Simulation summary

formula; system; theory; remark; surface-normal component of the infrared intensity per cell [km/mol]
α-cristobalite SiO2(101) with 4.9 single silanols per nm²; band of the O-H stretch of OH bonded to Ru and Si (one mode per cell) at the reacting site after the step O-Ru(C5H5)* + H2O → O-Ru(OH)* + CpH (earlier: RuCp2 binds at O-H and loses Cp as CpH), 1.6 nm² cell; rev-vdW-DF2; "not checked against measurements; the product may have lower forms"; 29